Computed values

Task: estimate the HSE06 hybrid DFT result for CdO (#160).
Answer: theoretical lowest direct bandgap 1.083 eV
Experiment gives CdO (Fm-3m) a smallest direct gap of 2.29 eV (polycrystal, optical, degenerate n-type, annealed at 1000 C, Burstein-shifted, photocurrent spectroscopy).